Calculated properties

r2SCAN predicts that KAg2InF6 in P2_1/c, monoclinic has a calculated E_gap of 2.17 eV.

r2SCAN predicts that PtSiAs in Pbca, orthorhombic has a calculated E_gap of 0.31 eV.